AgIn, (100) film, about 7 Å thick (on the ordered crystal's own axes), with Al for the outermost In / DFT (PBEsol) (remark: doubtful) / N(E) within ~0.2 eV of E_F: 0.333 states/eV per atom